Simulation summary

PBE0-D3(BJ)//ωB97X-D3(BJ) gives the gas-phase dissociation GaMe2(dmae) → GaMe(dmae) + CH3 (dmae: 2-dimethylaminoethoxo) (remark: not checked against measurements) a BDE at 0 K of 3.19 eV.

PBE0-D3(BJ)//ωB97X-D3(BJ) predicts that the gas-phase dissociation NHMe → NMe + H (parent molecule: methylaminyl radical) (remark: not checked against measurements) has a BDE at 0 K of 3.50 eV.

PBE0-D3(BJ)//ωB97X-D3(BJ) gives loss of the allyl radical from gaseous Ca(C3H5) (remark: not checked against measurements) a BDE at 0 K of 1.64 eV.

ωB97M-V//ωB97X-D3(BJ) gives the gas-phase dissociation BMe2(StBu) → BMe2 + StBu (remark: not checked against measurements) a BDE at 0 K of 4.55 eV.

ωB97M-V//ωB97X-D3(BJ) predicts that the gas-phase dissociation HfCl(OEt) → HfCl + OEt (remark: not checked against measurements; the spin-orbit correction may lower a closed shell slightly too much; a structure keeps a stray imaginary mode) has a BDE at 0 K of 5.31 eV.

CCSD(T)//ωB97X-D3(BJ) predicts that the gas-phase dissociation InMe2(NH3) → InMe(NH3) + CH3 (remark: not checked against measurements) has a BDE at 0 K of 1.23 eV.

B2GP-PLYP-D3(BJ)//ωB97X-D3(BJ) predicts that the gas-phase dissociation BH3(SMe2) → BH3 + Me2S (remark: not checked against measurements) has a BDE at 0 K of 1.00 eV.

r2SCAN-D4//ωB97X-D3(BJ) predicts that the gas-phase dissociation Sc(NH2)3 → Sc(NH2)2 + NH2 (remark: not checked against measurements) has a BDE at 0 K of 4.22 eV.

B2GP-PLYP-D3(BJ)//ωB97X-D3(BJ) predicts that the gas-phase dissociation SiMe3Et → SiMe2Et + CH3 (remark: not checked against measurements) has a BDE at 0 K of 3.85 eV.

ωB97M-V//ωB97X-D3(BJ) predicts that the gas-phase dissociation SrCl2 → SrCl + Cl (remark: not checked against measurements) has a BDE at 0 K of 4.96 eV.

PBE0-D3(BJ)//ωB97X-D3(BJ) gives the gas-phase dissociation Ta(SiCl3)Cl4 → TaCl4 + SiCl3 (remark: not checked against measurements) a BDE at 0 K of 1.94 eV.

r2SCAN-D4//ωB97X-D3(BJ) gives the Zn–F bond in gas-phase ZnF (remark: not checked against measurements) a BDE at 0 K of 3.12 eV.

CCSD(T)//ωB97X-D3(BJ) predicts that cleavage of the TaF<sub>2</sub>–F bond in gas-phase TaF<sub>3</sub> (remark: not checked against measurements; a ground state's spin is unsure) has a BDE at 0 K of 6.60 eV.

B2GP-PLYP-D3(BJ)//ωB97X-D3(BJ) gives the gas-phase dissociation PH(OMe) → PH + OCH3 (remark: not checked against measurements) a BDE at 0 K of 3.32 eV.

PBE0-D3(BJ)//ωB97X-D3(BJ) predicts that the gas-phase dissociation InMe2(NHMe) → InMe(NHMe) + CH3 (remark: not checked against measurements) has a BDE at 0 K of 2.62 eV.

CCSD(T)//ωB97X-D3(BJ) predicts that the unimolecular gas-phase decomposition of WF<sub>3</sub>(NH<sub>2</sub>) to WF<sub>3</sub> + NH<sub>2</sub> (remark: not checked against measurements; a ground state's spin is unsure) has a BDE at 0 K of 3.81 eV.